Simulation summary

crystal  symmetry  system  theory  remark  result
hydroxylated wurtzite ZnO(0001) (5.6 bridging OH/nm²)  -  surface Zn atom (bonded to 3 O; 1.4 Å below the adsorbate-free surface's top heavy atom) beside intact adsorbed SiH4, coverage 0.92 per nm²  r2SCAN ΔSCF on r2SCAN+rVV10 geometries  its lab check passed, but had no case like this; the slab has an unscreened polarization field; at best metastable, as a reacted form is lower; a bond of the surface opens  screening component of the substrate-referenced zinc 2p3/2 binding-energy shift -0.14 eV
bare InP(110) surface  -  gain peak (mostly the umbrella of CH3 bonded to Si; the higher in wavenumber of 2 such) in the infrared difference spectrum (after less before, reacting groups only, field normal to the surface, 20 cm-1 line width) of the step SiMe3(NMe2) → SiMe3* + NMe2*, 1.5 nm² cell  r2SCAN+rVV10  the product may have lower forms  band position (harmonic approximation) 1258 cm⁻¹
bare C54-TiSi2(001)  -  Si atom (in Br2Si; bonded to 2 Br, and to 2 Si and 2 Ti of the surface) of reacted SiBr4 (split into Br2Si (on Si and Ti) and 2 × Br (on Ti)), coverage 0.64 per nm²  r2SCAN ΔSCF on r2SCAN+rVV10 geometries  its lab check passed, but had no case like this; the thin slab distorts; the surface is metastable, as it has a lower form; other products may be lower  Si 2p3/2 BE (vs. E_F, one-point calibration to experiment) 100.14 eV; Si 2p3/2 core-level shift with respect to the substrate line 1.17 eV; Si 2p3/2 XPS shift due to initial-state effects, measured from the substrate's own peak 1.30 eV; screening component of the substrate-referenced silicon 2p3/2 binding-energy shift -0.13 eV
amorphous ternary oxide containing indium and zinc in a mole ratio of 5 to 1  -  O atom (neighbours Zn at 2.00 Å (which has 4 O), In at 2.11 Å (5 O), In at 2.19 Å (6 O), In at 2.41 Å (5 O); 3.24 Å from the defect) at an O vacancy (charge 0; the missing O was bonded to 3 In; nearest metals In at 1.7 Å, In at 1.8 Å, In at 2.1 Å, In at 3.5 Å and In at 3.8 Å), 1 eV broadening, energy scale calibrated to ZnO's measured peak  r2SCAN with a full core hole  not checked against measurements; a learned potential made the glass; it may ionize in a larger cell  σ_peak (O K-edge absorption, 1st of 4 peaks) 0.94 Mb; O K-edge XAS intensity at the top of peak 2 of 4 (as a cross section) 0.72 Mb; photoabsorption cross-section σ at the 3rd of 4 O K-edge peaks 0.64 Mb; O K-edge XAS intensity at the top of peak 4 of 4 (as a cross section) 0.39 Mb
the reaction HCOOH* → HCO* + OH* on Mo(110) precovered with 2.3 (EtCp) per nm²  -  1.75 nm² cell  RPBE//rev-vdW-DF2  the clean surface's cell may differ in width  transition-state energy relative to that on the clean surface, both referenced to the gas phase 1.03 eV
InGaZnO4 (amorphous, quench rate = 3 K/ps)  -  In atom (neighbours O at 2.07, 2.16, 2.23 and 2.24 Å; nearest metal In at 3.17 Å; 1.92 Å from the defect) with the most spin in its sphere at an O vacancy holding one H (charge 0; as H on metal; the missing O was bonded to 2 In and 1 Zn; nearest metals In at 1.9 Å, In at 2.1 Å, Zn at 2.1 Å, Ga at 3.3 Å and Zn at 3.4 Å)  DFT (r2SCAN)  not checked against measurements; a learned potential made the glass; it may ionize in a larger cell; this method's Ga and In couplings were 30 to 70% too small in two measured radicals; the isotropic part lacks core polarization; this form is never the stable one in HSE06  isotropic hyperfine interaction with the indium-115 nucleus 3457 MHz; ¹¹⁵In hyperfine interaction along the principal axis of weakest coupling 3403 MHz; principal value of A(¹¹⁵In) with the second-largest magnitude 3409 MHz; largest-magnitude principal value of the ¹¹⁵In hyperfine tensor 3559 MHz
copper (Cu)  Fm-3m  substitutional-interstitial Ir-C pair (Ir on the Cu site), 108-site supercell, 3.16 Å apart, sharing 3 host neighbours, C beside 6 Cu  RPBE on rescaled r2SCAN geometries  not checked against measurements  binding energy E_b (positive values indicate an attractive interaction) -0.104 eV
hydroxylated (0001) slab of hexagonal La2O3 (OH coverage: 10.0 nm⁻²)  -  Ta atom (in C8H24N4Ta; bonded to 4 N, and to 2 O of the surface) of the adsorbed product of the step O-H* + Ta(NMe2)5 → O-Ta(NMe2)4* + HNMe2, coverage 0.83 per nm²  HSE06 ΔSCF on r2SCAN+rVV10 geometries  its lab check passed, but had no case like this; one of several forms of this termination; the surface is metastable, as it has a lower form; its calibration, in a metal, may not carry over; the product may have lower forms; a little less sure, as it converged slowly; less sure for a transition metal in a compound  Ta 4f7/2 core-level binding energy (CLBE, from the surface's pre-adsorption vacuum level, aligned to one measured peak) 28.38 eV